Simulation summary

When Y2GeO4S in Pbcm is calculated with HSE06, the average volume per atom is 14.5 Å³/atom.
We ran r2SCAN on Mn4GeAs in P4mm and found that its E_form is -0.27 eV atom⁻¹.
We ran r2SCAN on ScMgTi2Al3 in P-6m2 and found that its theoretical energy gap is 0.00 eV.
We ran rev-vdW-DF2 on Ba4Te3 in R-3m and found that its E_form is -1.51 eV atom⁻¹.
We ran r2SCAN on bismuth pyrotitanate in P2_12_12_1 and found that its E_form is -2.41 eV atom⁻¹.
We ran r²SCAN+rVV10 on Bi2GeTe4 in R-3m and found that its E_form is -0.20 eV atom⁻¹. Measurements on it find a formation enthalpy of -114 kJ/mol.
We ran r2SCAN on PtCu2 in Pmmm and found that its E_form is -0.15 eV atom⁻¹.
We ran RPBE on a (100)-oriented AlTiFe2 surface in Fm-3m (remark: on the Fe side of (100), next to Fe and Ti) and found that its activation barrier Ea for N2(ads) dissociation calculated with the RPBE functional is 0.94 eV and its N2 dissociation TS energy (RPBE) is -0.22 eV.
We ran r2SCAN on ScBi2YO8 in C2/c and found that its r2SCAN electronic dielectric constant is 5.39.
When TaGaCs2Se4S in C2 is calculated with r²SCANh, the total magnetic moment per atom is 0.00 μB per atom.
When PdK2Te2 in Immm is calculated with r²SCAN+rVV10, the E_form is -0.93 eV atom⁻¹.
We ran derived from HSE06, and from the study of self-trapping (r²SCAN, with the carrier's self-interaction removed), with any spin-orbit correction on Al4InNa3K2Rb6F24 in R3m and found that its theoretical bandgap with any SOC correction, minus the depth of the hole polaron level is 2.03 eV.
When a (150)-oriented Re2CsO6 surface in Cmmm is calculated with r2SCAN, the surface energy σ is 0.33 J m⁻².
When InBe2HgCuTe5 in C222_1 is calculated with HSE06, the E_form is -0.39 eV atom⁻¹.
When Hg2Ni in I4/mmm is calculated with r2SCAN, the D_calc is 14.34 g/cm³, the cohesive energy of the solid is 1.61 eV atom⁻¹ and the N(EF) is 0.507 per eV per atom.
We ran r2SCAN on ZnMo6V2Ti2Ge3C8 in Cm and found that its average volume per atom is 11.7 Å³/atom.